Computed values

1. CdMg<sub>2</sub>O<sub>4</sub>Zn in P3m1, P3m1 order with 30% unlike pairs: DFT (PBEsol) energy relative to the P3m1 ordering with 40% unlike pairs 3.691 meV atom⁻¹
2. Cd<sub>4</sub>S<sub>2</sub>SeTe in P3m1, P3m1 order with 10% unlike pairs: HSE06 hybrid DFT (remark: doubtful: it includes the strain energy of another functional's geometry) energy relative to the P3m1 ordering with 40% unlike pairs -2.648 meV atom⁻¹
3. ordered GaTe<sub>0.5</sub>Se<sub>0.5</sub> in P-6m2, P-6m2 order with 30% unlike pairs: DFT-LDA (remark: doubtful: it includes the strain energy of another functional's geometry) energy relative to the P3m1 ordering with 40% unlike pairs -0.509 meV atom⁻¹
4. Hg<sub>4</sub>S<sub>2</sub>SeTe in P3m1, P3m1 order with 10% unlike pairs: PBE0 (remark: doubtful: it includes the strain energy of another functional's geometry) energy relative to the P3m1 ordering with 40% unlike pairs -1.145 meV atom⁻¹
5. indium gallium aluminum nitride In$_{2}$GaAlN$_{4}$ in P3m1, no. 156, P3m1 atomic arrangement with 10% mixed pairs: PET-OMat-S (machine-learned potential) energy relative to the P3m1 ordering with 40% unlike pairs 1.798 meV atom⁻¹
6. Hg<sub>2</sub>MgS<sub>4</sub>Zn in P3m1, P3m1 order with 10% unlike pairs: PBE+D3(BJ) (remark: doubtful: it includes the strain energy of another functional's geometry) energy relative to the P3m1 ordering with 40% unlike pairs -1.637 meV atom⁻¹
7. Cd<sub>4</sub>SSe<sub>2</sub>Te in P3m1, P3m1 order with 30% unlike pairs: Stillinger-Weber (force field) energy relative to the P3m1 ordering with 40% unlike pairs 0.117 meV atom⁻¹
8. GaInN<sub>4</sub>Sc<sub>2</sub> in P3m1, P3m1 order with 10% unlike pairs: DFT (PBEsol) (remark: doubtful: it includes the strain energy of another functional's geometry) energy relative to the P3m1 ordering with 40% unlike pairs -11.82 meV atom⁻¹
9. NbMoSe2S2 in P-6m2: PET-OMAD-S (machine-learned potential) (remark: doubtful: it includes the strain energy of another functional's geometry) energy relative to the P3m1 ordering with 40% unlike pairs 2.389 meV atom⁻¹
10. SSeSn in P3m1, P3m1 order with 20% unlike pairs: rev-vdW-DF2 energy relative to the P3m1 ordering with 40% unlike pairs -0.104 meV atom⁻¹
11. InGaAl2P4 in P3m1, P3m1 order with 20% unlike pairs: DFT (PBEsol) energy relative to the P3m1 ordering with 40% unlike pairs 1.279 meV atom⁻¹
12. C<sub>2</sub>Mo<sub>2</sub>NbTa in P3m1, P3m1 order with 30% unlike pairs: DFT (PBEsol) (remark: doubtful: it includes the strain energy of another functional's geometry) energy relative to the P3m1 ordering with 40% unlike pairs 4.161 meV atom⁻¹